- Mo (Im-3m), substitutional Ru-S pair (both on Mo sites), cell with 108 lattice sites, actual separation 2.44 Å, nominal site separation 2.73 Å, 3 mutual host neighbours: DFT-r2SCAN (remark: this method missed its lab check on indium's pairs in Cu and Ag) E_bind (> 0 attractive, < 0 repulsive) 0.359 eV
- Cu (Fm-3m), pair of substitutional nickel (replacing copper) and interstitial nitrogen atoms, 108-atom host supercell: RPBE on rescaled r²SCAN geometries (remark: not checked against measurements) binding energy (most stable structure identified, positive for attraction and negative for repulsion) 0.329 eV
- Rh (Fm-3m), Mn–Mn solute pair (both atoms on Rh lattice sites), 108-site supercell, r = 3.78 Å, lattice-site spacing 3.81 Å, 4 shared neighbours of the host, ↑↑ moments: PBEsol on rescaled r²SCAN geometries (remark: the same calculation in r2SCAN missed its lab check on indium's pairs in Cu and Ag) E_bind (> 0 attractive, < 0 repulsive) -0.023 eV
- Ru (P63/mmc), Cl-O complex (off-center substitutional Cl at the Ru site, interstitial O), supercell: 96 sites, separation: 2.18 Å, shared host neighbors: none, Ru neighbors: 3 for Cl, 3 for O: RPBE on rescaled r²SCAN geometries (remark: not checked against measurements; may include binding to the vacancy beside Cl; the interaction reaches far, so further shells and periodic images may matter) E_bind (> 0 attractive, < 0 repulsive) 1.404 eV
- RuAl (Pm-3m), Cu-C pair (Cu on Ru's site and interstitial C), CsCl type structure, 108-site supercell, 2.25 Å apart, sharing 4 host neighbours, C beside 2 Al and 3 Ru: DFT-r2SCAN (remark: not checked against measurements) E_bind (> 0 attractive, < 0 repulsive) -0.359 eV